Calculated properties

| crystal | space group | system | theory | shortest B–Ti bond length, q = -3 [Å] | B off-site displacement, q = -3 [Å] |
|---|---|---|---|---|---|
| rhombohedral BaTiO3 | R3m | B on O's site | DD-RSH-CAM | 1.99 | 0.07 |